Simulation summary

Calculations on rhombohedral PtCoO$_2$(11$\bar{2}$0) [R$\bar{3}$m] (5.6 Å thick layer) with r2SCAN meta-GGA yield a work function of 5.0 eV.
With DFT (PBEsol), we obtain for the (11-20) surface of TiCrSb2 [P-3m1] (6.1 Å film) an electronic DOS in a window of about ±0.2 eV centered on the Fermi energy of 0.646 states/eV per atom, a spin polarization ratio near the Fermi energy of 11.52 % and a highest spin moment of any atom of 3.085 Bohr magnetons.
Calculations on rock-salt lithium chloride(110) (14.3 Å thick layer) with DFT (PBE) (remark: doubtful: it includes the strain energy of another functional's geometry) yield a specific surface energy of 0.3 J m⁻².
Calculations on a sheet of monoclinic ordered Hf$_{0.75}$Zr$_{0.25}$S$_{0.25}$Se$_{1.75}$ [Cm] (1L) with PBE+D3(BJ) yield a VBM depth below vacuum of 5.6 eV.
With DFT (PBEsol), we obtain for monoclinic W$_2$MoGeSi$_5$ [Cm] an electronic DOS in a window of about ±0.4 eV centered on the Fermi energy of 0.144 states/eV per atom.
Calculations on tetragonal CrAu$_4$(110) [I4/m] (13.8 Å thick layer) with DFT (PBE) yield a specific surface energy of 1.0 J m⁻².
Calculations on tetragonal PbSnTe$_2$ [P4/mmm] with HSE06 hybrid DFT yield a computed E$_g$ (direct) of 0.345 eV.
With DFT (PBEsol), we obtain for the (11-20) surface of In2Al3As4Sb [R3m] (8.4 Å film) an avg. NN distance r$_{NN}$ of 2.503 angstrom, a slab thickness d between the centres of the outermost atoms of 7.307 angstrom and a minimum atomic pair distance r$_{min}$ of 2.431 angstrom.
With DFT (PBEsol), we obtain for Ga incorporated on the Fe sublattice (site 2 of 2) in monoclinic Fe$_2$CoNiB$_4$ [Pm] (dopant: Ga, 25%) an electronic DOS in a window of about ±0.4 eV centered on the Fermi energy of 0.476 states/eV per atom, a total magnetic moment per cell of 0.000 Bohr magnetons and a highest spin moment of any atom of 0.000 Bohr magnetons.
Calculations on hexagonal Zn$_3$SSe$_2$(10$\bar{1}$0) [P6$_3$mc] (6.9 Å thick layer) with PET-OMAD-S (machine-learned potential) yield a specific surface energy of 0.4 J m⁻².
With r2SCAN meta-GGA, we obtain for the (0001) surface of 4H-Ge [P63/mmc] (13.1 Å film, hydrogen-capped) an electron affinity χ of 4.0 eV.
Calculations on cubic CuInAl [F$\bar{4}$3m] with DFT (PBE) yield an electronic DOS in a window of about ±0.2 eV centered on the Fermi energy of 0.327 states/eV per atom and an average Fermi velocity of 11.76 10⁵ m/s.